First-principles data

compound & symmetry & case & theory & remark & result \\
\hline
ordered MoVS₂.₅Se₁.₅ & P3m1, No. 156 & As_Se (site 2 of 3), As doping level: 16.7% & PBE+D3(BJ) & - & density of states within about 0.4 eV of the Fermi level 0.376 states/eV per atom; spin polarisation near the Fermi level -14.47 %; net spin moment of the cell 3.088 μB; largest spin moment on one atom 0.747 μB \\
Fe3Co4 & I4mm & Pd substituting for Co (site 3 of 4), 5% Pd & DFT (PBEsol) & - & lattice constant a 2.796 Å; lattice constant c 19.68 Å; mean distance from the doped site to its 8 nearest neighbours 2.525 Å; change in volume per atom 1.357 % \\
TiCr₃Fe₄S₈ & P-3m1, No. 164 & - & SevenNet-l3i5 (machine-learned potential) & not the ground state; doubtful: it relaxed to a cell whose proportions differ from the given one's by over 8% & volume 12.8 Å³ per atom \\
VTiO₄ & Cmmm, No. 65 & (1 0 0) facet, d_slab = 13.0 Å & DFT (PBE) & - & surface energy 0.19 J/m² \\